Formula & System & Functional & Remark & Huang–Rhys factor S for relaxation in charge state +1 from the geometry of charge state 0 \\
\hline
GaAs & H-O pair (H$_\text{i}$–O$_\text{As}$), net spin 1 μB at charge +1 and 0 μB at charge 0, in a metastable form at charge 0 & HSE06 hybrid DFT & one charge is never the lowest (negative U); it has rearranged away from the named sites; one vibration describes it poorly; from an extrapolated curve; such values missed their lab check & 69 \\